Computed values

Within PET-OMat corrected by r2SCAN, by classical dynamics, ErFeF6 (#225) is found to have a mean coefficient of linear thermal expansion between 300 and 800 K of -1.2 ppm/°C.